Calculated properties

## orthorhombic ScPd3Au2 [Cmmm]
r²SCAN results
quadrupole coupling size (Au): 154 MHz
highest NQR line (Au): 78.9 MHz

## orthorhombic Ba2VN3 [Cmce], S at the N position, at (0, 0.1, 0.37), Wyckoff 8f, defect E_form minimized over allowed chemical potentials
r²SCAN with HSE06 band edges results
remark: further charges may be stable
formation energy with Fermi level at valence band top (charge +1): -0.23 eV
formation energy with Fermi level at valence band top (charge 0): 1.79 eV

## orthorhombic BaCoGa2 [Cmcm]
r²SCAN results
Neel temperature: 169 K
Curie Weiss temperature: -201 K
fastest magnon speed: 52 km/s

## NiS2O6F2 [P-3], at 300 K
r²SCAN+U+rVV10 results
median lifetime (heat carriers along the worst direction): 8.5 ps

## tetragonal Fe4Pt5Zn [P4/mmm]
r²SCAN+SOC results
magnetic anisotropy constant: 5.30 MJ/m³
magnetic anisotropy energy: 1.2 meV per magnetic atom
magnetic anisotropy field: 11 T
magnetic hardness parameter: 2.14
bound on the energy product: 289 kJ/m³

## amorphous Si3N4, interstitial Ag
HSE06 results
remark: this method failed its lab check in oxides; a learned potential made the glass; the carrier often lies away from the defect; often metastable
standard deviation over sites of the transition level above valence band (+3/+1): 0.36 eV

## sillenite Bi12SiO20, structure from r2SCAN relaxation
an optimally tuned hybrid with spin-orbit coupling results
calculated least direct gap: 3.85 eV

## trigonal LaIr2O6 [P-31m]
r²SCAN shifted to the HSE06 gap results
refractive index at 589 nm: 1.18

## tetragonal TaCoAu [I4mm]
r²SCAN+SOC results
orbital moments (spins along [0 1 0.82], Ta): 0.002 μB
orbital moments (spins along [0 1 0.82], Co): 0.101 μB
orbital moments (spins along [0 1 −0.18], Ta): 0.001 μB
orbital moments (spins along [0 1 −0.18], Co): 0.077 μB

## Cs2LiMn(CN)6 [C2/m]
r²SCAN results
effective density of valence states at 300 K: 1.1e+20 per cm³
distance to the next valence band of its spin: 2.41 eV
distance to the valence top of the other spin: 1.13 eV

## tetragonal Ca2Au2Sn [P4/mbm], 197Au Mössbauer spectrum
r²SCAN results
quadrupole splitting (Au): 2.94 mm/s
field gradient Vzz (Au): 27.7 ×10²¹ V/m²
field gradient's asymmetry (Au): 0.10

## non-crystalline Ta0.78Bi0.22O2.28
r²SCAN results
remark: a learned potential made the glass
static dielectric constant: 23.698

## PtAgAu2 [P4/mmm], 197Au Mössbauer spectrum
r²SCAN results
quadrupole splitting (Au): 0.13 mm/s
field gradient Vzz (Au): 1.26 ×10²¹ V/m²
field gradient's asymmetry (Au): 0.00

## rhombohedral PtP2S6 [R3]
r²SCAN+rVV10 results
rms displacement along one axis at 298 K (Pt): 0.083 Å
rms displacement along one axis at 298 K (P): 0.090 Å
rms displacement along one axis at 298 K (S): 0.105 Å

## Sr3IrIn3 [C2/m]
r²SCAN results
field gradient Vzz (Ir): -15.4 ×10²¹ V/m²
field gradient's asymmetry (Ir): 0.12
quadrupole coupling size (Ir): 304 MHz
highest NQR line (Ir): 152 MHz

## hexagonal ordered Ba0.5Ca0.5Pt [P-6m2]
r²SCAN results
field gradient Vzz (Pt): -40.4 ×10²¹ V/m²
field gradient's asymmetry (Pt): 0.00